triclinic ScBr₂Cl (No. 1)
functional: rVV10
formation energy: -2.1 eV/atom

tetragonal LaNiZnGe₂ (No. 119)
functional: SevenNet-l3i5 (machine-learned potential)
formation energy: -0.6 eV/atom

MgBi4O8 (P-1)
functional: MACE-MPA-0 (machine-learned potential)
formation energy: -1.5 eV/atom

monoclinic K₂I₃Br (No. 12)
functional: hybrid DFT (HSE06)
formation energy: -1.1 eV/atom

trigonal HfWSi₂C₄ (No. 156)
functional: RPA@r2SCAN
formation energy: 0.1 eV/atom

monoclinic Ge₄S₅Se₃ (No. 6)
functional: OFR2
remark: doubtful: it includes the strain energy of another functional's geometry
formation energy: -0.2 eV/atom

trigonal LuHfNbO₆ (No. 163)
functional: DFT (r2SCAN)
formation energy: -3.5 eV/atom

hexagonal Ag₅In (No. 187)
functional: optPBE-vdW
formation energy: 0.0 eV/atom

Hf4CuN2S (P-6m2)
functional: PET-OMat-S (machine-learned potential)
formation energy: -1.2 eV/atom

monoclinic SrCa₃Sb₄N₄ (No. 8)
functional: hybrid DFT (HSE06)
formation energy: -0.5 eV/atom

rhombohedral Ti₃Cr₂ (No. 166)
functional: SevenNet-0 (machine-learned potential)
remark: doubtful: it relaxed to a cell whose proportions differ from the given one's by over 8%
formation energy: -0.1 eV/atom

tetragonal CsRb₃Se₂ (No. 115)
functional: DFT (PBEsol)
formation energy: -1.1 eV/atom

hexagonal HfAgSi (No. 187)
functional: mBEEF
formation energy: -0.2 eV/atom

Ti2CAs (P63/mmc)
functional: SevenNet-l3i5 (machine-learned potential)
remark: doubtful: it relaxed to a cell whose proportions differ from the given one's by over 8%
formation energy: -1.0 eV/atom

tetragonal MgZnO₂ (No. 123)
functional: DFT (PBEsol)
formation energy: -2.1 eV/atom

tetragonal WCoCuAl (No. 99)
functional: hybrid DFT (HSE06)
remark: doubtful: it includes the strain energy of another functional's geometry
formation energy: 0.2 eV/atom